Within ωB97M-V/C-PCM//B3LYP-D4, the reaction of HF with Hf(OH)₃–OHf(OH)₃ (model compound for HfO₂) that cleaves the Hf–O linkage in aqueous solution (4 further explicit waters, etchant at 1 mol/L, a path on which the metal first binds the new group) (remark: this method missed its lab check; includes the metal's uptake of water; the metal may hold too few waters; forms with a further bridge, which can be much lower, were left out) is found to have a Gibbs free energy of association of the separated reactants into the reactant complex at 25 °C of -159.8 kJ/mol, a ΔG‡(TS1) vs. separated reactants (Hf–F formation, 25 °C) of -109.8 kJ/mol, a Gibbs energy change at 25 °C from the separated reactants to the first intermediate (bond uncleaved, metal bearing a new group other than water) of -209.9 kJ/mol, a G_rel of the 2nd TS (2 H transfers, T = 25 °C, zero at isolated reactants) of -147.5 kJ/mol, a Gibbs free energy change at 25 °C from the separated reactants to the second intermediate, with the bond intact and a new non-water ligand on the metal center of -148.1 kJ/mol and a ΔG(TS3, Hf–O cleavage) vs. separated reactants at 25 °C of -142.2 kJ/mol. Within PBE0-D3(BJ)/SMD//B3LYP-D4, wet-etch cleavage of the Hf–O bond of Hf(OH)₃–OZr(OH)₃ (doped/mixed HfO₂ cluster model) by HF₂⁻(aq) (3 further explicit waters, etchant at 1 mol/L, a path on which the metal first binds the new group) (remark: this method missed its lab check; includes the metal's uptake of water; the metal may hold too few waters; forms with a further bridge, which can be much lower, were left out) is found to have a Gibbs free energy of association of the separated reactants into the reactant complex at 25 °C of -50.6 kJ/mol, a ΔG at 25 °C from the separated reactants to the first transition state (Hf–F bond formation with hydrogen transfer) of -33.7 kJ/mol, a Gibbs energy change at 25 °C from the separated reactants to the first intermediate (bond uncleaved, metal bearing a new group other than water) of -100.2 kJ/mol, a Gibbs energy at 25 °C of the second transition state, where the hafnium–fluorine bond forms, referenced to infinitely separated reactants of -67.3 kJ/mol, a Gibbs free energy change at 25 °C from the separated reactants to the second intermediate, with the bond intact and a new non-water ligand on the metal center of -137.0 kJ/mol and a ΔG(TS3, Hf–O cleavage) vs. separated reactants at 25 °C of -82.9 kJ/mol. aqueous Si-Si bond oxidation by H₂O₂ with added NH₃ in the SiH₂(OH)-SiH₃ cluster used to model silicon (3 further explicit waters, etchant at 1 mol/L, its parts already together, multistep oxidation) was studied in r2SCAN-D4/SMD//B3LYP-D4 (remark: this method missed its lab check), where its Gibbs free energy of association of the separated reactants into the reactant complex at 25 °C equals 6.1 kJ/mol, its ΔG at 25 °C from the separated reactants to the first transition state (Si–O bond formation with hydrogen transfer) equals 29.0 kJ/mol, its free energy of the adduct intermediate relative to the isolated reactants at 25 °C equals 27.5 kJ/mol, its ΔG‡ of TS2 for Si–O formation with Si–Si cleavage, O–O cleavage and H transfer at 25 °C, measured from the separated reactants equals 18.3 kJ/mol and its relative Gibbs energy of the post-reaction complex (25 °C, separated reactants as zero) equals -515.5 kJ/mol. the aqueous cleavage of the Zn-O bond of Zn(OH)(H2O)2-OIn(OH)2(H2O) (a cluster model of an oxide of In, Ga, Zn or Sn, such as IGZO or ITO) by HF with H3O⁺ (3 further explicit waters, etchant at 1 mol/L, its parts already together, a path on which the metal first binds the new group) was studied in r2SCAN-D4/SMD//B3LYP-D4 (remark: this method missed its lab check; includes the metal's uptake of water; the metal may hold too few waters; forms with a further bridge, which can be much lower, were left out), where its Gibbs free energy of association of the separated reactants into the reactant complex at 25 °C equals -103.5 kJ/mol, its ΔG‡(TS1) vs. separated reactants (Zn–F formation, 25 °C) equals -97.3 kJ/mol, its Gibbs energy at 25 °C of the second transition state, where the zinc–oxygen bond breaks, referenced to infinitely separated reactants equals -82.1 kJ/mol and its relative Gibbs energy of the post-reaction complex (25 °C, separated reactants as zero) equals -96.6 kJ/mol. the aqueous cleavage of the Si-N bond of SiF2-NH in the ring SiF2NH(SiH2NH)3 (a cluster model of silicon nitride) by HF with H3O⁺ (3 further explicit waters, etchant at 1 mol/L, its parts already together, associative path) was studied in r2SCAN-D4/SMD//B3LYP-D4 (remark: this method missed its lab check), where its Gibbs free energy of association of the separated reactants into the reactant complex at 25 °C equals 22.9 kJ/mol, its Gibbs free energy of the first transition state (Si-F bond formation and 2 H transfers) relative to the separated reactants at 25 °C equals 32.2 kJ/mol, its Gibbs free energy of the first intermediate (adduct) relative to the separated reactants at 25 °C equals -3.8 kJ/mol, its Gibbs free energy change from the separated reactants to the second intermediate, an adduct, at 25 °C equals -18.5 kJ/mol and its relative Gibbs energy of the post-reaction complex (25 °C, separated reactants as zero) equals -74.9 kJ/mol. the oxidation of the Si–H bond in SiH(OH)₂-H by H₂O₂ in aqueous solution (3 further explicit waters, etchant at 1 mol/L, one-step oxidation) was studied in DLPNO-CCSD(T)/CBS//B3LYP-D4 plus ωB97M-V/SMD solvation (remark: this method missed its lab check), where its Gibbs free energy of association of the separated reactants into the reactant complex at 25 °C equals 24.8 kJ/mol, its relative free energy of the TS (Si-H and O-O cleavage with Si-O and H-O formation, separated reactants = 0, 25 °C) equals 121.0 kJ/mol and its relative Gibbs energy of the post-reaction complex (25 °C, separated reactants as zero) equals -445.5 kJ/mol. Si–O bond cleavage by HF in the low-k organosilicate cluster model Si(CH₃)(OH)₂-OSiH₃ in aqueous solution (4 further explicit waters, etchant at 1 mol/L, associative path) was studied in PBE0-D3(BJ)/SMD//B3LYP-D4 (remark: this method missed its lab check), where its Gibbs free energy of association of the separated reactants into the reactant complex at 25 °C equals 14.5 kJ/mol, its ΔG‡(TS1) vs. separated reactants (Si–F formation, 25 °C) equals 68.1 kJ/mol, its Gibbs free energy of the first intermediate (adduct) relative to the separated reactants at 25 °C equals 58.6 kJ/mol, its Gibbs free energy change from the separated reactants to the second intermediate, an adduct, at 25 °C equals 54.1 kJ/mol and its relative Gibbs energy of the post-reaction complex (25 °C, separated reactants as zero) equals 8.8 kJ/mol. hydrolysis of the Si–Ge bond in the SiGe cluster model SiH₂(GeH₃)-GeH₃ by H2O in aqueous solution (6 further explicit waters, in pure water, associative path) was studied in LC-ωPBE-D3(BJ)/SMD//B3LYP-D4 (remark: this method missed its lab check), where its Gibbs free energy of association of the separated reactants into the reactant complex at 25 °C equals 19.4 kJ/mol, its Gibbs free energy of the first intermediate (adduct) relative to the separated reactants at 25 °C equals 98.9 kJ/mol, its Gibbs energy at 25 °C of the second transition state, where the silicon–germanium bond breaks, referenced to infinitely separated reactants equals 115.4 kJ/mol, its free energy of intermediate 2, with the bond cleaved and a new group on the centre, relative to the isolated reactants at 25 °C equals 108.1 kJ/mol and its relative Gibbs energy of the post-reaction complex (25 °C, separated reactants as zero) equals -27.8 kJ/mol. hydrolysis of the Si–N bond in the SiBN cluster model SiF₃-NHBH₂ by H2O in aqueous solution (3 further explicit waters, in pure water, associative path) was studied in ωB97M-V/C-PCM//B3LYP-D4 (remark: this method missed its lab check), where its Gibbs free energy of association of the separated reactants into the reactant complex at 25 °C equals 26.2 kJ/mol, its Gibbs free energy of the first intermediate (adduct) relative to the separated reactants at 25 °C equals 12.2 kJ/mol, its G_rel of the 2nd TS (3 H transfers, T = 25 °C, zero at isolated reactants) equals 60.4 kJ/mol, its Gibbs free energy change from the separated reactants to the second intermediate, an adduct, at 25 °C equals 19.5 kJ/mol and its relative Gibbs energy of the post-reaction complex (25 °C, separated reactants as zero) equals -28.3 kJ/mol. Within LC-ωPBE-D3(BJ)/SMD//B3LYP-D4, Si-O bond cleavage in Si(C₆H₅)(OH)₂-OSiH₃ by OH⁻ in water (cluster model of a low-k film or silane monolayer) (3 further explicit waters, etchant at 1 mol/L, associative path) (remark: this method missed its lab check) is found to have a Gibbs free energy of association of the separated reactants into the reactant complex at 25 °C of -6.5 kJ/mol, a ΔG‡(TS1) vs. separated reactants (Si–O formation, 25 °C) of 38.2 kJ/mol, a free energy of the adduct intermediate relative to the isolated reactants at 25 °C of 13.4 kJ/mol, a Gibbs energy at 25 °C of the second transition state, where the silicon–oxygen bond breaks, referenced to infinitely separated reactants of 37.3 kJ/mol and a relative Gibbs energy of the post-reaction complex (25 °C, separated reactants as zero) of -7.9 kJ/mol. Within ωB97M-V/C-PCM//B3LYP-D4, the aqueous In(OH)₂(H₂O)-PH₂ + OH⁻ reaction (In–P cleavage, InP cluster model) (2 further explicit waters, etchant at 1 mol/L, hydrolysis) (remark: this method missed its lab check; includes the metal's uptake of water; the metal may hold too few waters) is found to have a Gibbs free energy of association of the separated reactants into the reactant complex at 25 °C of -71.1 kJ/mol, a relative free energy of transition state 1 from the separated reactants, In–P dissociation, 25 °C of 37.6 kJ/mol, a ΔG_INT relative to infinitely separated reactants (bond cleaved, no new group besides water bound to the metal), 25 °C of 27.7 kJ/mol, a Gibbs energy ΔG of transition state 2 (transfer of hydrogen) relative to the infinitely separated reactants at 25 °C of 34.5 kJ/mol and a relative Gibbs energy of the post-reaction complex (25 °C, separated reactants as zero) of -27.8 kJ/mol. Within r2SCAN-D4/SMD//B3LYP-D4, the attack of aqueous F⁻, accompanied by NH₄⁺, on SiGe (modeled by the GeH₃-SiH₃ cluster) with rupture of the Ge–Si bond (3 further explicit waters, etchant at 1 mol/L, its parts already together, direct path with no adduct) (remark: this method missed its lab check) is found to have a Gibbs free energy of association of the separated reactants into the reactant complex at 25 °C of 30.0 kJ/mol, a Gibbs energy of I1 relative to the free reactants, bond broken and a new group on the center, at 25 °C of 163.4 kJ/mol, a free energy of intermediate 2, with the bond cleaved and a new group on the centre, relative to the isolated reactants at 25 °C of 164.9 kJ/mol and a relative Gibbs energy of the post-reaction complex (25 °C, separated reactants as zero) of 51.4 kJ/mol. Within ωB97M-V/SMD//B3LYP-D4, Si-H bond cleavage in Si(OH)₃-H by HF in the presence of H₃O⁺ in water (3 further explicit waters, etchant at 1 mol/L, its parts already together, associative path) (remark: this method missed its lab check) is found to have a Gibbs free energy of association of the separated reactants into the reactant complex at 25 °C of 25.3 kJ/mol, a ΔG at 25 °C from the separated reactants to the first transition state (Si–F bond formation with hydrogen transfer) of 61.6 kJ/mol, a free energy of the adduct intermediate relative to the isolated reactants at 25 °C of 47.7 kJ/mol, a relative Gibbs energy of TS2 (Si-H cleavage and H transfer, 25 °C, separated reactants = 0) of 72.9 kJ/mol and a relative Gibbs energy of the post-reaction complex (25 °C, separated reactants as zero) of -87.6 kJ/mol. aqueous-phase scission of the silicon–germanium bond in Si(OH)₃-Ge(GeH₃)₃ (a molecular model for SiGe) by the F⁻ ion (3 further explicit waters, etchant at 1 mol/L, associative path) was studied in PBE0-D3(BJ)/SMD//B3LYP-D4 (remark: this method missed its lab check), where its Gibbs free energy of association of the separated reactants into the reactant complex at 25 °C equals 10.6 kJ/mol, its ΔG‡(TS1) vs. separated reactants (Si–F formation, 25 °C) equals 45.5 kJ/mol, its Gibbs free energy of the first intermediate (adduct) relative to the separated reactants at 25 °C equals 24.8 kJ/mol, its Gibbs energy at 25 °C of the second transition state, where the silicon–germanium bond breaks, referenced to infinitely separated reactants equals 23.8 kJ/mol, its free energy of intermediate 2, with the bond cleaved and a new group on the centre, relative to the isolated reactants at 25 °C equals -14.8 kJ/mol and its Gibbs free energy of TS3 (H transfer) relative to the separated reactants at 25 °C equals 10.7 kJ/mol. the aqueous cleavage of the Si-Si bond of Si(OH)F-Si on an edge of a ten-atom cage cut from silicon and capped with H, as on a (100) face (a cluster model of silicon) by acid hydrolysis with H3O⁺ (3 further explicit waters, etchant at 1 mol/L, associative path) was studied in r2SCAN-D4/SMD//B3LYP-D4 (remark: this method missed its lab check; probably too high, as the hydronium must stay beside the bond), where its Gibbs free energy of association of the separated reactants into the reactant complex at 25 °C equals 25.4 kJ/mol, its ΔG‡(TS1) vs. separated reactants (Si–O formation, 25 °C) equals 73.1 kJ/mol, its Gibbs free energy of the first intermediate (adduct) relative to the separated reactants at 25 °C equals 64.0 kJ/mol, its Gibbs free energy change from the separated reactants to the second intermediate, an adduct, at 25 °C equals 90.0 kJ/mol, its Gibbs energy of the third transition state relative to the separated reactants, Si-Si breaks, 25 °C equals 117.1 kJ/mol and its relative free energy ΔG of the bond-cleaved intermediate Int3 bearing a new group on the centre at 25 °C (separated reactants taken as zero) equals 104.9 kJ/mol. the cleavage of the Si–H bond in SiH(SiH₃)F-H (Si cluster model) by aqueous HF₂⁻ (3 further explicit waters, etchant at 1 mol/L, associative path) was studied in ωB97M-V/SMD//B3LYP-D4 (remark: this method missed its lab check), where its Gibbs free energy of association of the separated reactants into the reactant complex at 25 °C equals 21.8 kJ/mol, its free energy of the adduct intermediate relative to the isolated reactants at 25 °C equals 7.0 kJ/mol, its Gibbs energy of the second transition state relative to the separated reactants (Si-O forms, Si-H breaks and H transfer, 25 °C) equals 52.1 kJ/mol and its relative Gibbs energy of the post-reaction complex (25 °C, separated reactants as zero) equals -95.2 kJ/mol.